MnFeRh4Al2 (P4/mmm), neutral Al vacancy (VAl) (site 1 of 2), 32 atoms per supercell / DFT (PBEsol) / mean density of states in a window of roughly ±0.4 eV centred on E_F 0.533 states/eV per atom / spin polarisation of the electronic states near the Fermi level 52.90 % / total spin moment m_s of the cell 33.27 μ_B / maximum atom-resolved spin moment 3.392 μ_B